## 4H-silicon carbide, Cr(Si), 4H polytype, hexagonal (h) Si site, neutral, 2 unpaired electrons, 1e20 defects/cm³
PBEsol (partly with r²SCAN force constants) + T-matrix and Boltzmann transport results
remark: the same calculation in r2SCAN missed its lab check; leaves out scattering by the defect's spin or reorientation; from a small supercell, whose images affect the defect strongly
lattice thermal conductivity at 300 K (perpendicular to c): 244 W/(m K)
lattice thermal conductivity at 300 K (along c): 218 W/(m K)

## cubic diamond (carbon), substitutional vanadium impurity, charge -1, 2 unpaired electrons, no free-carrier scattering
HSE06 (partly with r²SCAN force constants) + T-matrix and Boltzmann transport results
remark: the same calculation in r2SCAN missed its lab check on dopants that give free carriers; leaves out scattering by the defect's spin or reorientation; from a small supercell, whose images affect the defect strongly
lattice thermal conductivity at 300 K (1e17 defects/cm³): 2590 W/(m K)
lattice thermal conductivity at 300 K (1e18 defects/cm³): 2410 W/(m K)
lattice thermal conductivity at 300 K (1e19 defects/cm³): 1640 W/(m K)
lattice thermal conductivity at 300 K (1e20 defects/cm³): 599 W/(m K)

## corundum-type gallium oxide, Mo(Ga), charge +3, no free-carrier scattering, 1e20 defects/cm³, averaged over directions
HSE06 (partly with r²SCAN force constants) + T-matrix and Boltzmann transport results
remark: the same calculation in r2SCAN missed its lab check on dopants that give free carriers; the defect's scattering is probably a little low; the change in the bonds probably reaches beyond the atoms calculated
lattice thermal conductivity at 300 K (with only the defect's force-constant change): 12.4 W/(m K)

## monoclinic HfO2 (space group P21/c), Zr on Hf's site, neutral, 1e20 defects/cm³, averaged over directions
r²SCAN + T-matrix and Boltzmann transport results
remark: this method missed its lab check; the host's anharmonic force constants fit less well than usual
lattice thermal conductivity at 300 K (free paths limited by boundaries to 20 nm): 5.23 W/(m K)
lattice thermal conductivity at 300 K (free paths limited by boundaries to 100 nm): 8.15 W/(m K)
lattice thermal conductivity at 300 K (free paths limited by boundaries to 1000 nm): 11.3 W/(m K)

## cubic aluminum phosphide, In(Al), neutral
r²SCAN + T-matrix and Boltzmann transport results
remark: this method missed its lab check
lattice thermal conductivity at 300 K (1e17 defects/cm³): 105 W/(m K)
lattice thermal conductivity at 300 K (1e18 defects/cm³): 101 W/(m K)
lattice thermal conductivity at 300 K (1e19 defects/cm³): 83.4 W/(m K)
lattice thermal conductivity at 300 K (1e20 defects/cm³): 47.1 W/(m K)
lattice thermal conductivity at 300 K (1e21 defects/cm³): 16.1 W/(m K)

## beta-silicon nitride (space group P63/m), Cr(Si), neutral, 2 unpaired electrons, 1e20 defects/cm³, averaged over directions
PBEsol (partly with r²SCAN force constants) + T-matrix and Boltzmann transport results
remark: the same calculation in r2SCAN missed its lab check; leaves out scattering by the defect's spin or reorientation; this method makes the pure crystal's conductivity far too high
lattice thermal conductivity at 300 K (with only the defect's mass change): 131 W/(m K)
lattice thermal conductivity at 300 K (with only the defect's force-constant change): 105 W/(m K)

## indium phosphide, La(In), neutral, 1e20 defects/cm³
r²SCAN + T-matrix and Boltzmann transport results
remark: this method missed its lab check
lattice thermal conductivity at 300 K (with only the defect's mass change): 54.0 W/(m K)
lattice thermal conductivity at 300 K (with only the defect's force-constant change): 21.1 W/(m K)

## wurtzite AlN (space group P63mc), Er on Al's site, neutral, 1e20 defects/cm³, averaged over directions
PBEsol (partly with r²SCAN force constants) + T-matrix and Boltzmann transport results
remark: the same calculation in r2SCAN missed its lab check
lattice thermal conductivity at 300 K (with only the defect's mass change): 115 W/(m K)
lattice thermal conductivity at 300 K (with only the defect's force-constant change): 174 W/(m K)

## BN (space group F-43m), Zn on B's site, charge -1, no free-carrier scattering, 1e20 defects/cm³
r²SCAN + T-matrix and Boltzmann transport results
remark: this method missed its lab check on dopants that give free carriers
lattice thermal conductivity at 300 K (with only the defect's mass change): 364 W/(m K)

## magnesium oxide, Li(Mg), charge -1, no free-carrier scattering, 1e20 defects/cm³
HSE06 (partly with r²SCAN force constants) + T-matrix and Boltzmann transport results
remark: the same calculation in r2SCAN missed its lab check on dopants that give free carriers; the defect's scattering is probably a little low
lattice thermal conductivity at 300 K (with only the defect's force-constant change): 48.2 W/(m K)

## bixbyite indium oxide (space group Ia-3), B(In), C2-symmetric In site, neutral, B relaxed off the site, like an interstitial beside a vacancy, 1e20 defects/cm³
HSE06 (partly with r²SCAN force constants) + T-matrix and Boltzmann transport results
remark: the same calculation in r2SCAN missed its lab check
lattice thermal conductivity at 300 K (free paths limited by boundaries to 20 nm): 3.02 W/(m K)
lattice thermal conductivity at 300 K (free paths limited by boundaries to 100 nm): 4.38 W/(m K)
lattice thermal conductivity at 300 K (free paths limited by boundaries to 1000 nm): 6.81 W/(m K)

## indium arsenide, N(As), neutral, 1e20 defects/cm³
r²SCAN + T-matrix and Boltzmann transport results
remark: this method missed its lab check; the host's gap nearly or wholly closes in this functional
lattice thermal conductivity at 300 K (with only the defect's mass change): 21.5 W/(m K)
lattice thermal conductivity at 300 K (with only the defect's force-constant change): 19.2 W/(m K)

## alpha-Al2O3 (space group R-3c), interstitial Zn, charge +2, no free-carrier scattering, 1e20 defects/cm³, averaged over directions
PBEsol (partly with r²SCAN force constants) + T-matrix and Boltzmann transport results
remark: the same calculation in r2SCAN missed its lab check on dopants that give free carriers; the defect's scattering is probably a little low
lattice thermal conductivity at 300 K (with only the defect's force-constant change, as if it had no mass): 28.9 W/(m K)

## wurtzite beryllium oxide (space group P63mc), C(Be), charge -4, C relaxed off the site, like an interstitial beside a vacancy, no free-carrier scattering, 1e20 defects/cm³, averaged over directions
PBEsol (partly with r²SCAN force constants) + T-matrix and Boltzmann transport results
remark: the same calculation in r2SCAN missed its lab check on dopants that give free carriers; the defect's scattering is probably a little low
lattice thermal conductivity at 300 K (with only the defect's force-constant change): 96.3 W/(m K)

## monoclinic zirconia (space group P21/c), F(O), threefold O site, charge +1, no free-carrier scattering, 1e20 defects/cm³, averaged over directions
PBEsol (partly with r²SCAN force constants) + T-matrix and Boltzmann transport results
remark: the same calculation in r2SCAN missed its lab check on dopants that give free carriers; the defect's scattering is probably a little low; the host's anharmonic force constants fit less well than usual
lattice thermal conductivity at 300 K (free paths limited by boundaries to 20 nm): 4.99 W/(m K)
lattice thermal conductivity at 300 K (free paths limited by boundaries to 100 nm): 7.35 W/(m K)
lattice thermal conductivity at 300 K (free paths limited by boundaries to 1000 nm): 9.61 W/(m K)

## wurtzite ZnO (space group P63mc), H on O's site, charge +1, no free-carrier scattering, 1e20 defects/cm³
HSE06 (partly with r²SCAN force constants) + T-matrix and Boltzmann transport results
remark: the same calculation in r2SCAN missed its lab check on dopants that give free carriers; the defect's scattering is probably a little low; rough, as an atom is too loosely held to be harmonic
lattice thermal conductivity at 300 K (perpendicular to c): 29.0 W/(m K)
lattice thermal conductivity at 300 K (along c): 28.8 W/(m K)